| Crystal | Case | Functional | Remark | Strongest-binding-site segregation energy, relative to the most stable site in bulk Rh (negative if bound) [eV] |
|---|---|---|---|---|
| Mn at the (114)[1-10] Σ9 STGB of fcc Rh | boundary loaded with 0.82 solute atoms per nm² | RPBE | the same calculation in r2SCAN missed its lab check | -0.20 |